DFT results

With r2SCAN+rVV10, we obtain for the reaction Mg-O-H* + Ti(OMe)4 → Mg-O-Ti(OMe)3* + MeOH (next cycle's ligand exchange; following O-H* + MgCp2 → O-Mg(C5H5)* + CpH and then O-Mg(C5H5)* + H2O → O-Mg(OH)* + CpH; the grafted Mg is bonded to two O and one OH of the surface) on α-cristobalite SiO2(101) with 4.9 single silanols per nm² (1.63 nm² cell) (remark: this method missed its lab check on barriers; the starting surface has a lower form) an activation barrier (from the adsorbed state) of 0.81 eV, a transition-state energy (relative to the separated reactants) of -1.33 eV, a reverse barrier (from the adsorbed products) of 0.44 eV and an overall barrier (largest rise from any state to a later one, desorption included) of 1.29 eV.
With HSE06-D3(BJ)//r2SCAN+rVV10, we obtain for the reaction C3H8(g) → CH(CH3)2* + H* (dissociative adsorption; CH(CH3)2 goes to the In atom and H to the N atom) at two bonded surface atoms (bare In and bare N) on clean InN(11-20) (1.40 nm² cell) (remark: r2SCAN+rVV10 missed its lab check on barriers; the saddle covers only part of the step) an activation barrier (from the adsorbed state) of 1.34 eV and a transition-state energy (relative to the separated reactants) of 0.78 eV.
Calculations on the reaction Ta(NMe2)5 → Ta(NMe2)4* + NMe2* (dissociative adsorption) on bare Ge(100), with buckled dimers (p(2×2)) (1.28 nm² supercell) with rev-vdW-DF2//r2SCAN+rVV10 (remark: r2SCAN+rVV10 missed its lab check on barriers) yield an activation barrier (from the adsorbed state) of 0.33 eV, a transition-state energy (relative to the separated reactants) of -0.66 eV, a reverse barrier of 0.78 eV and an overall barrier (largest rise from any state to a later one) of 0.33 eV.
Calculations on the ligand transfer O* + TaF5 → O-TaF4* + F*, which hands F to a top Hf atom (originally bonded to 6 O) on clean (-111)-oriented slab of monoclinic HfO2 (1.31 nm² supercell) with RPBE//r2SCAN+rVV10 (remark: not checked against measurements; a higher saddle may lie on the way) yield an activation barrier (from the adsorbed state) of 1.06 eV, a transition-state energy (relative to the separated reactants) of -0.74 eV and a reverse barrier of 0.52 eV.
Calculations on the reaction MeOH → OMe* + H* (dissociative adsorption) on clean InAs(110) (1.57 nm² supercell) with r2SCAN+rVV10 (remark: this method missed its lab check on barriers) yield an activation barrier (from the adsorbed state) of 1.56 eV, a transition-state energy (relative to the separated reactants) of 0.64 eV and a reverse barrier of 0.46 eV.
Calculations on the reaction SiCl3* → SiCl2* + Cl* (further dissociation; following Si2Cl6 → SiCl3* + SiCl3*; the grafted Si is bonded to one Si of the surface; SiCl3 = trichlorosilyl) on bare Si(100), with buckled dimers (p(2×2)) (1.18 nm² cell) with r2SCAN+rVV10 (remark: not checked against measurements; the path was followed in a higher electronic state) yield an activation barrier of 0.81 eV and a reverse barrier of 1.28 eV.
Calculations on the reaction B2H6 → H* + B2H5* (dissociative adsorption) on bare Co(0001) (0.84 nm² cell) with r2SCAN+rVV10 (remark: this method missed its lab check on barriers; no saddle was found) yield an activation barrier (from the start of the path) of 0.00 eV.
With rev-vdW-DF2//r2SCAN+rVV10, we obtain for the etch step *ZrF + HF(g) → *ZrF-F + H (on 1 O), where F is shared with Zr (HF splitting its H-F bond; once the site has reacted with 1 HF) on bare monoclinic ZrO2(-111) (1.33 nm² cell) (remark: not checked against measurements; a higher saddle may lie on the way; the saddle covers only a later part of the step) an activation barrier (from the start of the path) of 0.09 eV, a transition-state energy (relative to the separated reactants) of -1.24 eV and an overall barrier (largest rise from any state to a later one) of 0.09 eV.
With r2SCAN+rVV10, we obtain for the reaction NH3(g) → NH2* + H* (dissociative adsorption; NH2 goes to the Ga atom and H to the N atom) at two bonded surface atoms (bare Ga and bare N) on bare GaN (10-10) slab subjected to +1.5% in-plane strain (1.35 nm² supercell) (remark: this method missed its lab check on barriers) an activation barrier (from the adsorbed state) of 0.81 eV, a transition-state energy (relative to the separated reactants) of -0.81 eV and a reverse barrier of 1.15 eV.
Calculations on the reaction Br* + H* → HBr (ligand's removal by adsorbed hydrogen; following HBr → Br* + H*) on Ta(110) surface, no adsorbates or surface termination groups (1.23 nm² supercell) with rev-vdW-DF2//r2SCAN+rVV10 (remark: not checked against measurements; no saddle was found) yield an activation barrier of 3.62 eV.
With RPBE//r2SCAN+rVV10, we obtain for the reaction O-H* + Si2Cl6 → O-Si(SiCl3)Cl2* + HCl (first ligand exchange; SiCl3 = trichlorosilyl) on GaAs(110) surface terminated by one OH per top-layer Ga and one H per top-layer As (1.35 nm² supercell) (remark: r2SCAN+rVV10 missed its lab check on barriers; a lower path may exist) an activation barrier (largest rise from a minimum to a saddle) of 0.07 eV, a transition-state energy (relative to the separated reactants) of 0.83 eV, a reverse barrier (from the adsorbed products) of 0.78 eV and an overall barrier (largest rise from any state to a later one, desorption included) of 0.83 eV.
Calculations on the ligand transfer F* + Al(NMe2)3 → NMe2* + AlF(NMe2)2, which hands NMe2 to a top Zn atom (originally bonded to 4 F and 1 O) on fluorinated wz-ZnO(10-10), 11.9 F nm⁻² (1.34 nm² supercell) with RPBE//r2SCAN+rVV10 (remark: r2SCAN+rVV10 missed its lab check on barriers; a lower path may exist; its electronic state is in doubt; the surface is metastable, as it has a lower form) yield an activation barrier (from the adsorbed state) of 1.14 eV, a transition-state energy (relative to the separated reactants) of 0.29 eV and a reverse barrier (from the adsorbed products) of 1.08 eV.
Calculations on the reaction N-H* + N-Si(NH2)3* → (N)2Si(NH2)2* + NH3 (condensation; following N-H* + SiCl4 → N-SiCl3* + HCl and then N-SiCl3* + NH3 → N-SiCl2(NH2)* + HCl and then N-SiCl2(NH2)* + NH3 → N-SiCl(NH2)2* + HCl and then N-SiCl(NH2)2* + NH3 → N-Si(NH2)3* + HCl; the grafted Si is bonded to one NH of the surface) on β-Si3N4(0001) terminated with 6.0 NH2 and 6.0 NH groups per nm² (cell area 1.50 nm²) with RPBE//r2SCAN+rVV10 (remark: not checked against measurements; a higher saddle may lie on the way) yield an activation barrier of 2.47 eV.
With RPBE//r2SCAN+rVV10, we obtain for the reaction P (second layer) + Si (top layer) → P (top layer) + Si (second layer) (direct exchange between the top two layers; the two bonded atoms swap places directly, with no adatom or vacancy to help) on clean Si(001)-2×1, strained by +1.5% in its plane (2.44 nm² cell) (remark: not checked against measurements; a bare dimer is flat rather than buckled in some state; a higher saddle may lie on the way; its electronic state is in doubt; on this stretched face a flat dimer may be lower) an activation barrier (largest rise from a minimum to a saddle) of 1.35 eV and a reverse barrier (largest rise from a minimum to a saddle) of 1.96 eV.
With HSE06-D3(BJ)//r2SCAN+rVV10, we obtain for the ligand transfer F* + HCl → Cl* + HF, which hands Cl to a top Hf atom (originally bonded to 6 F) on glassy HfOF2 (1.39 nm² supercell) (remark: r2SCAN+rVV10 missed its lab check on barriers; one site of one small amorphous model; the barrier may be largely the molecule's release from another site) an activation barrier (from the adsorbed state) of 0.68 eV, a transition-state energy (relative to the separated reactants) of 0.15 eV, a reverse barrier (from the adsorbed products) of 0.21 eV and an overall barrier (largest rise from any state to a later one, desorption included) of 0.70 eV.
Calculations on the reaction N-AlMeCl* + H → N-AlMe* + HCl (ligand's removal by a hydrogen atom; following N-H* + AlMe2Cl → N-AlMeCl* + CH4; the grafted Al is bonded to one N and one NH2 of the surface) on AlN(10-10) surface with one NH2 bonded to each topmost Al atom and one H to each topmost N atom (cell area 0.93 nm²) with HSE06-D3(BJ)//r2SCAN+rVV10 (remark: not checked against measurements; a lower path may exist; no saddle was found) yield an activation barrier (from the adsorbed state) of 1.39 eV.